InGaZnO4 quenched into the amorphous state at 270 K ps⁻¹, O atom (bonded to 1 In, 1 Ga and 1 Zn; 2.64 Å from the defect) at an O vacancy holding one H (charge +1; as H on metal; the missing O was bonded to 2 In, 1 Ga and 1 Zn; nearest metals Ga at 1.8 Å, In at 2.2 Å, In at 2.3 Å, Zn at 2.4 Å and In at 3.6 Å); DFT-r2SCAN (remark: such values missed their lab check; a learned potential made the glass); quadrupole coupling C_Q of ¹⁷O 4.90 MHz; field-gradient asymmetry η 0.35